DFT results

We ran r²SCAN (Freysoldt) on threefold vacancy beside Ti and Sc in HfO2 at Δμ(O) = −2.6 eV (remark: Fermi level 2 eV below the conduction edge) and found that its formation energy is 2.05 eV.